Simulation summary

Q: What does ωB97M-V/SMD//B3LYP-D4 give for water-induced Si–Ge bond scission in aqueous SiH2(GeH3)-GeH3 (a molecular model of SiGe) (neat H₂O, associative path, 6 added explicit H₂O) (remark: this method missed its lab check; ωB97M-V's barriers for Ge and SiGe are far above those from measured etch rates)?
A: The Gibbs free energy barrier at 25 °C (largest rise from the reactants or any preceding minimum) is 102.1 kJ/mol and the log10(k_Eyring/s⁻¹) per bond at 25 °C in pure water is -5.1.

Q: What does ωB97M-V/C-PCM//B3LYP-D4 give for Si–Ge oxidation by HO2⁻(aq) in SiGe modeled as the Si(GeH3)2F-GeH3 cluster (reactants plus 3 explicit H2O, etchant conc. 1 M, multistep oxidative route) (remark: this method missed its lab check; another of the molecules may react from a side branch more easily; ωB97M-V's barriers for Ge and SiGe are far above those from measured etch rates)?
A: The Gibbs free energy barrier at 25 °C (largest rise from the reactants or any preceding minimum) is 30.4 kJ/mol and the base-10 logarithm of the per-bond Eyring rate in s⁻¹ at 25 °C and an etchant concentration of 1 mol L⁻¹ is 7.5.

Task: estimate the ωB97M-V/C-PCM//B3LYP-D4 result for the aqueous oxidation of the Ge-Si bond of GeH2-Si on an edge of a ten-atom cage cut from silicon and capped with H, as on a (100) face, with Si elsewhere (a cluster model of SiGe) by peracetic acid (with 3 extra explicit solvent waters and 1 molar etchant, an alternative (concerted oxidation) to the lowest-lying pathway found) (remark: this method missed its lab check; ωB97M-V's barriers for Ge and SiGe are far above those from measured etch rates).
Answer: Gibbs free energy barrier at 25 °C (largest rise from the reactants or any preceding minimum) 139.3 kJ/mol

Task: estimate the ωB97M-V/SMD//B3LYP-D4 result for the breaking of the silicon-silicon bond in SiH(SiH3)2-SiH3 (a molecular model of silicon) by HF under aqueous conditions (1 extra explicit H2O, 1 M etchant, associative mechanism) (remark: this method missed its lab check).
Answer: Gibbs free energy barrier at 25 °C (largest rise from the reactants or any preceding minimum) 159.6 kJ/mol, base-10 logarithm of the per-bond Eyring rate in s⁻¹ at 25 °C and an etchant concentration of 1 mol L⁻¹ -15.2 and log10 of the bimolecular Eyring rate constant per bond (L mol⁻¹ s⁻¹, 25 °C, dilute limit) -15.2

Task: estimate the ωB97M-V/C-PCM//B3LYP-D4 result for water-induced Si–Ge bond scission in aqueous Si(GeH3)(OH)2-GeH3 (a molecular model of SiGe) (2 additional explicit water molecules, pure water, direct pathway without an adduct, not the lowest path found) (remark: this method missed its lab check; ωB97M-V's barriers for Ge and SiGe are far above those from measured etch rates).
Answer: Gibbs free energy barrier at 25 °C (largest rise from the reactants or any preceding minimum) 89.3 kJ/mol

Task: estimate the LC-ωPBE-D3(BJ)/SMD//B3LYP-D4 result for the acid-assisted hydrolytic rupture of the Si–F bond in Si(SiH3)3–F (a cluster mimicking halogen-etched silicon) by the H3O⁺ ion in aqueous media (4 additional explicit waters, etchant concentration 1 mol/L, direct mechanism with no adduct formation, alternative to the lowest-energy path located) (remark: this method missed its lab check; probably too high, as the hydronium must stay beside the bond).
Answer: Gibbs free energy barrier at 25 °C (largest rise from the reactants or any preceding minimum) 68.9 kJ/mol

Task: estimate the r²SCAN-D4/SMD//B3LYP-D4 result for HF2⁻ attack on a Si(OH)3-OSi(OSiH3)3 cluster representing SiO2 with Si–O bond rupture in aqueous medium (associative pathway, 3 additional explicit waters, etchant concentration 1 mol/L) (remark: this method missed its lab check).
Answer: Gibbs free energy barrier at 25 °C (largest rise from the reactants or any preceding minimum) 39.6 kJ/mol and base-10 logarithm of the per-bond Eyring rate in s⁻¹ at 25 °C and an etchant concentration of 1 mol L⁻¹ 5.8

Q: What does DLPNO-CCSD(T)/CBS//B3LYP-D4 plus ωB97M-V/SMD solvation give for the aqueous oxidation of the Si-H bond of SiH2(SiH3)-H (a cluster model of silicon) by peracetic acid (3 further explicit waters, etchant at 1 mol/L, one-step oxidation) (remark: this method missed its lab check; another saddle is lower in this method)?
A: The Gibbs free energy barrier at 25 °C (largest rise from the reactants or any preceding minimum) is 139.6 kJ/mol and the base-10 logarithm of the per-bond Eyring rate in s⁻¹ at 25 °C and an etchant concentration of 1 mol L⁻¹ is -11.7.

Q: What does ωB97M-V/SMD//B3LYP-D4 give for the aqueous oxidation of the Si-Si bond of Si(SiH3)F2-SiH3 (a cluster model of silicon) by H2O2 (no further explicit waters, etchant at 1 mol/L, one-step oxidation) (remark: this method missed its lab check; a closed shell was kept, though an open one is lower; probably too high, as this functional overestimates saddles with a long O-O bond)?
A: The Gibbs free energy barrier at 25 °C (largest rise from the reactants or any preceding minimum) is 137.4 kJ/mol, the base-10 logarithm of the per-bond Eyring rate in s⁻¹ at 25 °C and an etchant concentration of 1 mol L⁻¹ is -11.3 and the log10 of the bimolecular Eyring rate constant per bond (L mol⁻¹ s⁻¹, 25 °C, dilute limit) is -11.3.

Task: estimate the PBE0-D3(BJ)/SMD//B3LYP-D4 result for the aqueous cleavage of the Si-O bond of SiF3-OAl(OH)2(H2O) (a cluster model of a silicate of Al) by HF2⁻ (3 further explicit waters, etchant at 1 mol/L, a second alternative to the lowest path found, associative path) (remark: this method missed its lab check; the metal has fewer neighbors than in many solids, so may react far more easily than its film; the metal may hold too few waters; forms with a further bridge, which can be much lower, were left out).
Answer: Gibbs free energy barrier at 25 °C (largest rise from the reactants or any preceding minimum) 46.7 kJ/mol

Q: What does r²SCAN-D4/SMD//B3LYP-D4 give for rupture of the silicon–oxygen bond of the low-k organosilicate model compound Si(CH3)(OH)2-OSiH3 by the OH⁻ anion in an aqueous medium (associative pathway, 4 additional explicit waters, etchant concentration 1 mol/L) (remark: this method missed its lab check)?
A: The Gibbs free energy barrier at 25 °C (largest rise from the reactants or any preceding minimum) is 65.5 kJ/mol and the base-10 logarithm of the per-bond Eyring rate in s⁻¹ at 25 °C and an etchant concentration of 1 mol L⁻¹ is 1.3.

Q: What does r²SCAN-D4/SMD//B3LYP-D4 give for the Si-O bond-breaking step in wet etching of low-k OSG (modeled by the Si(OSiH3)(CH3)2-OSiH3 cluster) by H3PO4 plus H3O⁺ in water (1 M pre-complexed etchant, +3 explicit H2O, associative route) (remark: this method missed its lab check)?
A: The Gibbs free energy barrier at 25 °C (largest rise from the reactants or any preceding minimum) is 87.2 kJ/mol and the per-bond log10 TST rate (rate in s⁻¹) for 1 M preassociated etchant at T = 25 °C is -2.5.

Q: What does LC-ωPBE-D3(BJ)/SMD//B3LYP-D4 give for H3O⁺-assisted cleavage of the Hf–O bond by HF in water for the Hf(OH)F2-OHf(OH)3 cluster model of HfO2 (3 additional explicit water molecules, 1 M pre-associated etchant, alternative to the lowest pathway found, incoming group binds to the metal first) (remark: this method missed its lab check; a structure keeps a stray imaginary mode; the metal has fewer neighbors than in many solids, so may react far more easily than its film; the metal may hold too few waters; ωB97M-V's barriers on metals are below measured ones; forms with a further bridge, which can be much lower, were left out)?
A: The Gibbs free energy barrier at 25 °C (largest rise from the reactants or any preceding minimum) is 64.1 kJ/mol.

Q: What does PBE0-D3(BJ)/SMD//B3LYP-D4 give for Ge–Si bond cleavage in GeH(SiH3)2-SiH3 (SiGe cluster model) by HF2⁻ and NH4⁺ in aqueous solution (direct reaction with 1 M pre-associated etchant without forming an adduct, 3 extra explicit solvent waters) (remark: this method missed its lab check; ωB97M-V's barriers for Ge and SiGe are far above those from measured etch rates)?
A: The Gibbs free energy barrier at 25 °C (largest rise from the reactants or any preceding minimum) is 180.0 kJ/mol and the per-bond log10 TST rate (rate in s⁻¹) for 1 M preassociated etchant at T = 25 °C is -18.7.

Q: What does ωB97M-V/SMD//B3LYP-D4 give for Si–N bond cleavage in the silicon nitride cluster model Si(NH2)F2-N(SiH3)2 by HF with H3PO4 in aqueous solution (1 M pre-complexed etchant, +3 explicit H2O, associative route) (remark: this method missed its lab check; another of the molecules may react from a side branch more easily; rough, as its top isn't a saddle; ωB97M-V's Si-N barriers are far below those from measured etch rates)?
A: The Gibbs free energy barrier at 25 °C (largest rise from the reactants or any preceding minimum) is 27.4 kJ/mol and the per-bond log10 TST rate (rate in s⁻¹) for 1 M preassociated etchant at T = 25 °C is 8.0.

Task: estimate the ωB97M-V/C-PCM//B3LYP-D4 result for the F⁻-induced scission of the In–O bond of In(OH)2(H2O)-OSi(OH)3 (a model cluster for In silicate) in water (3 additional explicit H₂O, etchant at 1 mol L⁻¹, path starting with binding of the new group at the metal center) (remark: this method missed its lab check; the metal has fewer neighbors than in many solids, so may react far more easily than its film; the metal may hold too few waters; ωB97M-V's barriers on metals are below measured ones; forms with a further bridge, which can be much lower, were left out).
Answer: Gibbs free energy barrier at 25 °C (largest rise from the reactants or any preceding minimum) 25.1 kJ/mol and base-10 logarithm of the per-bond Eyring rate in s⁻¹ at 25 °C and an etchant concentration of 1 mol L⁻¹ 8.4

Q: What does ωB97M-V/SMD//B3LYP-D4 give for Si-H bond breaking of Si(GeH3)3-H, modeling SiGe, by water with the help of H3PO4 in aqueous medium (1 M etchant, +3 explicit H2O, direct reaction, no adduct formed) (remark: this method missed its lab check)?
A: The Gibbs free energy barrier at 25 °C (largest rise from the reactants or any preceding minimum) is 147.6 kJ/mol, the base-10 logarithm of the per-bond Eyring rate in s⁻¹ at 25 °C and an etchant concentration of 1 mol L⁻¹ is -13.1 and the log10 of the bimolecular Eyring rate constant per bond (L mol⁻¹ s⁻¹, 25 °C, dilute limit) is -13.1.

Q: What does ωB97M-V/C-PCM//B3LYP-D4 give for aqueous-phase Si–Cl bond breaking by F⁻ attack on a Si(SiH3)3–Cl cluster representing silicon after halogen etching (associative pathway, 2 additional explicit waters, etchant concentration 1 mol/L) (remark: this method missed its lab check; rough, as its top isn't a saddle)?
A: The Gibbs free energy barrier at 25 °C (largest rise from the reactants or any preceding minimum) is 28.5 kJ/mol and the base-10 logarithm of the per-bond Eyring rate in s⁻¹ at 25 °C and an etchant concentration of 1 mol L⁻¹ is 7.8.

Q: What does ωB97M-V/C-PCM//B3LYP-D4 give for the aqueous oxidation of the Si-Si bond of SiH3-SiH3 (a cluster model of silicon) by H2O2 with HCl (microsolvated with 3 more H2O, 1 mol/L etchant, pre-formed etchant complex, alternative route, oxidation in a single step) (remark: this method missed its lab check)?
A: The Gibbs free energy barrier at 25 °C (largest rise from the reactants or any preceding minimum) is 140.9 kJ/mol.

Task: estimate the ωB97M-V/C-PCM//B3LYP-D4 result for the aqueous oxidation of the Si-Ge bond of Si(OH)2F-GeH3 (a cluster model of SiGe) by H2O2 (3 further explicit waters, etchant at 1 mol/L, multistep oxidation) (remark: this method missed its lab check; ωB97M-V's barriers for Ge and SiGe are far above those from measured etch rates).
Answer: Gibbs free energy barrier at 25 °C (largest rise from the reactants or any preceding minimum) 88.6 kJ/mol and base-10 logarithm of the per-bond Eyring rate in s⁻¹ at 25 °C and an etchant concentration of 1 mol L⁻¹ -2.7

Task: estimate the ωB97M-V/C-PCM//B3LYP-D4 result for the aqueous cleavage of the Si-Si bond of Si(OH)3-SiH2PH2 (a cluster model of phosphorus-doped silicon) by HF2⁻ (3 further explicit waters, etchant at 1 mol/L, associative path) (remark: this method missed its lab check).
Answer: Gibbs free energy barrier at 25 °C (largest rise from the reactants or any preceding minimum) 51.4 kJ/mol and base-10 logarithm of the per-bond Eyring rate in s⁻¹ at 25 °C and an etchant concentration of 1 mol L⁻¹ 3.8

Task: estimate the LC-ωPBE-D3(BJ)/SMD//B3LYP-D4 result for aqueous Si-Cl bond breaking on post-halogen-etch Si (Si(SiH3)3-Cl cluster) with HF as the attacking species (4 additional explicit waters, etchant concentration 1 mol/L, direct mechanism with no adduct formation, alternative to the lowest-energy path located) (remark: this method missed its lab check).
Answer: Gibbs free energy barrier at 25 °C (largest rise from the reactants or any preceding minimum) 39.5 kJ/mol

Q: What does LC-ωPBE-D3(BJ)/SMD//B3LYP-D4 give for Sc-O bond breaking by aqueous H2O2 in the Sc(OH)2(H2O)-OSi(OH)3 cluster model of Sc silicate without splitting the etchant's O-O bond (3 additional explicit waters, etchant concentration 1 mol L⁻¹, via initial coordination of the entering ligand to the metal, not the lowest route located) (remark: this method missed its lab check; rough, as a constrained structure stands in for a saddle; the metal has fewer neighbors than in many solids, so may react far more easily than its film; the metal may hold too few waters; ωB97M-V's barriers on metals are below measured ones; forms with a further bridge, which can be much lower, were left out)?
A: The Gibbs free energy barrier at 25 °C (largest rise from the reactants or any preceding minimum) is 57.0 kJ/mol.

Task: estimate the LC-ωPBE-D3(BJ)/SMD//B3LYP-D4 result for the GeF3-OSi(OH)3 + OH⁻ reaction in water (Ge–O bond breaking, Ge silicate cluster model) (3 additional explicit waters, etchant concentration 1 mol/L, associative mechanism, alternative to the lowest-energy path located) (remark: this method missed its lab check; rough, as a constrained structure stands in for a saddle).
Answer: Gibbs free energy barrier at 25 °C (largest rise from the reactants or any preceding minimum) 39.3 kJ/mol